DFT results

compound  symmetry  case  functional  result
ZnUO4  R-3m  -  GGA-PBEsol  bulk modulus K 144 GPa
InAlO3  C2/m  H_i center  the study of a defect in DD-RSH-CAM (with r2SCAN's lattice and size correction)  DD-RSH-CAM donor level of Hi below the conduction band minimum 0.20 eV; EA − E_VBM of the defect (DD-RSH-CAM) 5.85 eV; distance of the deepest charge transition level from the closer band edge, calculated with DD-RSH-CAM 0.20 eV; H⁺ interstitial formation energy for EF at the top of the valence band (DD-RSH-CAM, chemical potential set by H2 gas) -3.73 eV